DFT results

r2SCAN+rVV10 gives the magnesium cadmium sulfide MgCd2S3 [Immm, #71] a cell volume per atom of 19.3 Å3/atom.